{"compound": "gaseous AlMe(OH2)", "system": "name: aqua(methyl)aluminium", "method": "binary-encounter-Bethe (BEB) theory on G0W0 levels//ωB97X-D3(BJ)", "remark": "not checked against measurements", "electron energy at the peak of the ionization cross section [eV]": 59}
{"compound": "m-hafnium dioxide", "system": "Sn–H defect pair (Sn_{Hf}–H_{i}), spin state with total moment 1 μB for defect charge -2 and 0 μB for defect charge -3", "method": "HISS", "remark": "one charge is never the lowest (negative U); the pair isn't bound at some charges; such values missed their lab check", "vertical emission energy if radiative (electron capture at charge -2) [eV]": 0.20, "vertical photoionization energy (electron release from charge -3) [eV]": 2.87}
{"compound": "the first intermediate in the aqueous cleavage of the Si-N bond of Si(NH2)(OH)2-NHSiH3 (a cluster model of silicon nitride) by H3PO4 with H3O⁺", "system": "3 further explicit waters, etchant at 1 mol/L, its parts already together, associative path; at this point: adduct", "method": "ωB97M-V/SMD//B3LYP-D4", "Si-N Wiberg bond order (bond to the leaving group)": 0.79, "intrinsic atomic orbital charge on the central Si [e]": 1.81, "intrinsic atomic orbital charge on the leaving N [e]": -1.18}
{"compound": "a bilayer of PtSSe (Se-Pt-S from the bottom) on HfS2 in AbC AcB stacking", "system": "sites lettered from the bottom, anions in capitals, strained to a common lattice", "method": "HSE06-D3(BJ) on r2SCAN+rVV10 geometries", "remark": "not checked against measurements", "electrostatic potential step (vacuum above minus below) [mV]": -795.7}
{"compound": "a-InZnO (In:Zn = 1:5)", "system": "Zn atom (bonded to 4 O; 3.77 Å from the defect) at an O vacancy with one H 2.2 Å away (charge -1; as H on metal; the missing O was bonded to 4 Zn; the metals nearest to the vacant site are Zn at 1.6 Å, Zn at 1.6 Å, Zn at 1.9 Å, Zn at 2.3 Å and Zn at 3.4 Å)", "method": "HSE06 on r2SCAN geometries", "remark": "such values missed their lab check; a learned potential made the glass; it may ionize in a larger cell; metals trap two of the electrons, and in HSE06 such forms are almost never as stable as charge +1; the sign means little, as η is near 1", "quadrupole coupling C_Q of ⁶⁷Zn [MHz]": -25.6}
{"compound": "gas-phase formation of PtCl2(CO)2 and CH4 from Pt(CH3)Cl(CO)2 and HCl by protonolysis", "method": "transition-state theory with Eckart tunneling on CCSD(T)//ωB97X-D3(BJ)", "remark": "the same calculation in ωB97M-V missed its lab check on rates; its basis overbinds saddles with such heavy atoms, so the barrier is probably too low", "log10 of the rate constant in cm³ molecule⁻¹ s⁻¹ (100 °C, high-pressure limit)": -32.2, "log10 of the rate constant in cm³ molecule⁻¹ s⁻¹ (200 °C, high-pressure limit)": -28.2, "log10 of the rate constant in cm³ molecule⁻¹ s⁻¹ (300 °C, high-pressure limit)": -25.6, "log10 of the rate constant in cm³ molecule⁻¹ s⁻¹ (400 °C, high-pressure limit)": -23.7}
{"compound": "gas-phase reaction Ti(NEt2)(OMe)3 → Ti(OMe)3 + NEt2", "method": "a collision-limit estimate on ωB97M(2)//PBE0-D3(BJ)", "remark": "not checked against measurements", "log10 of an upper bound on the high-pressure rate constant in s⁻¹ (200 °C)": -12.3, "log10 of an upper bound on the high-pressure rate constant in s⁻¹ (300 °C)": -6.6, "log10 of an upper bound on the high-pressure rate constant in s⁻¹ (400 °C)": -2.6}
{"compound": "a free-standing (110) film of 4 cation layers cut from rutile (P42/mnm) GeO2", "system": "2×1 cell, with 1 × (O replaced by 2 F) on each face per 36 Å² cell", "method": "r2SCAN+rVV10", "remark": "not checked against measurements", "change from the bulk in the spacing between cation layers 1 and 2 (counted from the surface, mean of both faces) [%]": 0.7, "change from the bulk in the spacing between cation layers 2 and 3 (counted from the surface, mean of both faces) [%]": 0.1}
{"compound": "a-InGaO (In:Ga = 1:1)", "system": "O atom (bonded to 1 In and 2 Ga; to 2 In and 2 Ga without the defect; 2.97 Å from the defect) at an O vacancy (charge +2; the missing O was bonded to 1 In and 3 Ga; nearest metals Ga at 2.2 Å, Ga at 2.3 Å, Ga at 2.3 Å, In at 2.7 Å and Ga at 3.0 Å)", "method": "r2SCAN", "remark": "not checked against measurements; a learned potential made the glass; without the cell's charged background, about 0.2 eV higher per unit of positive charge; with the core hole its sign may differ", "initial-state O 1s binding-energy shift (relative to its element's mean in the defect-free film) [eV]": 0.75, "initial-state O 1s binding-energy shift (relative to the same atom without the defect) [eV]": 0.45}
{"compound": "a-Ga2O3", "system": "O atom (bonded to 3 Ga at 1.84 to 2.01 Å), quenched structure 5, no defects", "method": "r2SCAN", "remark": "such values missed their lab check; a learned potential made the glass", "quadrupole coupling C_Q of ¹⁷O [MHz]": 6.05, "field-gradient asymmetry η": 0.60}
{"compound": "baddeleyite (zirconium oxide)", "system": "Ru at the Zr position (Ru_{Zr}), charge -1, spin 1/2, about C1 symmetry, nucleus: Zr with 7 O at 2.05 to 2.27 Å, 3.17 Å from the atom with the most spin", "method": "DD-PBE0 on HSE06 geometries", "net spin on the atom (in its Voronoi cell) [electrons]": 0.001}
{"compound": "non-crystalline Al2O3 layer over a non-crystalline In3GaZn2O8 underlayer", "system": "Al atom (bonded to 5 O at 1.75 to 1.91 Å; 2.3 Å from the defect's centre; 5.3 Å into the amorphous Al2O3 from the interface) at interstitial H (charge +1; 3.6 Å into the amorphous Al2O3 from the interface) in a stack", "method": "HSE06 ΔSCF", "remark": "atoms' shifts narrowly missed their lab check; one small model of the interface; includes a wider rearrangement of the stack; the frozen core made Al's shifts 12% off in test molecules", "core-level Al 2p binding-energy shift (relative to the mean line inside the amorphous Al2O3 without the defect) [eV]": 0.11}
{"compound": "gaseous Pd(OH)(Me-amd)", "system": "name: (N,N'-dimethylacetamidinato)(hydroxo)palladium", "method": "ωB97M-V without VV10//ωB97X-D3(BJ)", "remark": "not checked against measurements", "mean static electronic polarizability [Å³]": 15.9}
{"compound": "diffusion of H along the (20-21)[1-210] symmetric tilt GB in hcp Ru", "method": "r2SCAN", "remark": "this method missed its lab check", "segregation energy from its most stable site in bulk Ru (negative if bound) [eV]": -0.25}
{"compound": "carbon (C)", "space_group": "Fd-3m", "system": "O–Sn defect pair (O_{C}–Sn_{C}), charge +1, spin 1/2, about Cs symmetry, nucleus: O with 2 C at 1.45 Å and 1 Sn at 1.88 Å, part of the defect, 2.09 Å from the atom with the most spin", "method": "DD-PBE0 on HSE06 geometries", "isotropic ¹⁷O hyperfine coupling a [MHz]": -220, "axial ¹⁷O hyperfine coupling b (A∥ = a + 2b) [MHz]": -11.5, "quadrupole coupling eQVzz/h of ¹⁷O [MHz]": -10.5, "net spin on the atom (in its Voronoi cell) [electrons]": 0.086}
{"compound": "bixbyite-phase Y2O3(111) after hydroxylation, with 3.1 OH/nm² in bridging positions", "system": "S atom (in C2H5S; bonded to C, and to 2 Y of the surface) of reacted EtSH (split into C2H5S (on Y) and H (on O)), surface concentration Γ = 0.52 nm⁻²", "method": "r2SCAN+rVV10", "remark": "other products may be lower", "bond length S-C [Å]": 1.83, "shortest bond length S-Y (to the surface) [Å]": 2.90, "longest bond length S-Y (to the surface) [Å]": 2.92, "height above the adsorbate-free surface's top heavy atom [Å]": 0.5}